Computed values

Q: What does r²SCAN give for Ba on Ga's site in zinc-blende GaAs [F-43m] (charge -1, Ba relaxed off the site)?
A: The off-center displacement of Ba is 0.78 Å.